Within SevenNet-0 (machine-learned potential), InGa2P3 (I-4m2) is found to have a G_H of 28.55 GPa, a modulus of elasticity (Hill average) of 75.25 GPa, an elastic stiffness constant C11 of 109.2 GPa, an elastic stiffness constant C12 of 41.90 GPa, an elastic stiffness constant C13 of 53.16 GPa and an elastic stiffness constant C33 of 106.2 GPa.
Within PET-MAD-S 1.6 (machine-learned potential), Ga2AlN2Sb (No. 44) (remark: doubtful: it relaxed to a cell whose proportions differ from the given one's by over 8%) is found to have a G_H of 17.77 GPa and a modulus of elasticity (Hill average) of 47.55 GPa.
SiGe (P3m1) was studied in GFN1-xTB (tight binding), where its G_H equals 38.50 GPa, its modulus of elasticity (Hill average) equals 98.95 GPa, its elastic stiffness constant C11 equals 134.1 GPa, its elastic stiffness constant C12 equals 54.39 GPa and its elastic stiffness constant C13 equals 41.73 GPa.
Zn2SeTe (P-4m2) was studied in DFT (PBE), where its G_H equals 24.69 GPa, its modulus of elasticity (Hill average) equals 63.63 GPa, its structural energy difference relative to the R3m form equals -4.26 meV per atom, its Poisson's ratio (Voigt–Reuss–Hill average) equals 0.288 and its longitudinal wave velocity of the polycrystalline aggregate equals 3.950 km s⁻¹.
Within MACE-MPA-0 (machine-learned potential), Fe2CoNi (P3m1) is found to have a G_H of 48.70 GPa, a modulus of elasticity (Hill average) of 132.7 GPa, an elastic stiffness constant C11 of 226.7 GPa, an elastic stiffness constant C12 of 152.6 GPa, an elastic stiffness constant C13 of 91.84 GPa and an elastic stiffness constant C33 of 319.1 GPa.
niningerite (MgS) was studied in PBE+SOC, where its G_H equals 52.22 GPa, its modulus of elasticity (Hill average) equals 127.1 GPa, its elastic stiffness constant C11 equals 140.6 GPa, its elastic stiffness constant C12 equals 41.86 GPa and its elastic stiffness constant C44 equals 54.21 GPa.
Within SevenNet-0 (machine-learned potential), Cu3Ga2AlO6 (No. 12) is found to have a G_H of 53.62 GPa, a modulus of elasticity (Hill average) of 144.4 GPa, a Poisson's ratio (Voigt–Reuss–Hill average) of 0.347, a longitudinal wave velocity of the polycrystalline aggregate of 6.329 km s⁻¹, a transverse wave speed c_T in a polycrystalline solid of 3.063 km s⁻¹ and a Debye temperature derived from elastic moduli of 461.2 K.
Within PET-MAD-S 1.6 (machine-learned potential), ScTaInC (No. 156) (P3m1 order with 17% unlike pairs) is found to have a G_H of 65.97 GPa, a modulus of elasticity (Hill average) of 164.5 GPa, a max. Γ phonon freq. (computed cell) of 602.4 cm⁻¹, an E_rel (reference: P-6m2 ordering, 33% unlike pairs) of 12.48 meV per atom, a Poisson's ratio (Voigt–Reuss–Hill average) of 0.247 and a longitudinal wave velocity of the polycrystalline aggregate of 4.731 km s⁻¹.